Simulation summary

We ran HSE06 hybrid DFT on the Sn-Ga pair (SnSi–GaSi) in alpha-quartz silica (charge 0, spin 1/2, about C1 symmetry, nucleus: O with 1 Ga at 1.98 Å and 1 Sn at 2.00 Å, with the most spin) and found that its ¹⁷O A-tensor eigenvalue of smallest magnitude is 87.0 MHz, its principal component of A(¹⁷O) with the second-largest magnitude is 91.5 MHz, its largest-magnitude principal value of the ¹⁷O hyperfine tensor is -305 MHz and its core-polarization contribution to the ¹⁷O isotropic hyperfine coupling constant is 113 MHz.

When Co on the Ti site (CoTi) in rutile titanium dioxide (charge +2, spin 3/2, about Cs symmetry, nucleus: O with 1 Co at 1.83 Å and 2 Ti at 2.17 to 2.20 Å, with the most spin, mean of 2 alike) is calculated with HSE06 hybrid DFT (remark: a lower, rearranged state exists), the ¹⁷O A-tensor eigenvalue of smallest magnitude is 21.4 MHz, the principal component of A(¹⁷O) with the second-largest magnitude is 24.1 MHz, the largest-magnitude principal value of the ¹⁷O hyperfine tensor is -101 MHz and the core-polarization contribution to the ¹⁷O isotropic hyperfine coupling constant is 36.5 MHz.

We ran HSE06 hybrid DFT on Si on Al's site next to Si on Al's site in α-Al2O3 in R-3c (charge -1, spin 1/2, about C3 symmetry, nucleus: O with 4 Al at 1.85 to 1.98 Å, 4.11 Å from the atom with the most spin, mean of 3 alike) (remark: this charge is never the stable one) and found that its ¹⁷O A-tensor eigenvalue of smallest magnitude is -2.97 MHz, its principal component of A(¹⁷O) with the second-largest magnitude is -3.01 MHz, its largest-magnitude principal value of the ¹⁷O hyperfine tensor is -4.23 MHz and its core-polarization contribution to the ¹⁷O isotropic hyperfine coupling constant is 0.18 MHz.

We ran HSE06 hybrid DFT on the Al-Al pair (AlZr–AlHf) in HZO in Pc, monoclinic (polar orthorhombic phase, Hf and Zr in alternate (001) planes, charge -1, spin 1/2, about C1 symmetry, nucleus: O with 2 Zr at 2.00 to 2.10 Å and 1 Hf at 2.03 Å, 2.83 Å from the atom with the most spin) (remark: this charge is never the stable one) and found that its ¹⁷O A-tensor eigenvalue of smallest magnitude is -0.32 MHz, its principal component of A(¹⁷O) with the second-largest magnitude is -0.42 MHz, its largest-magnitude principal value of the ¹⁷O hyperfine tensor is -9.77 MHz and its core-polarization contribution to the ¹⁷O isotropic hyperfine coupling constant is 2.35 MHz.